Calculated properties

When the reaction BCl3(g) + H* → BCl2* + HCl(g) (exchange with a surface group; the two bonds swap partners) at a surface Si atom on H-covered Si(001)-2×1 (2.36 nm² cell) is calculated with r2SCAN+rVV10, the change in activation energy on including ZPE, with the adsorbed state as the initial state is -0.07 eV, the ZPE(TS) − ZPE(separated reactants) is -0.06 eV, the zero-point energy correction to the adsorption energy before reaction is 0.01 eV and the zero-point vibrational energy (ZPVE) correction to the reaction energy between separated reactants and separated products is -0.05 eV.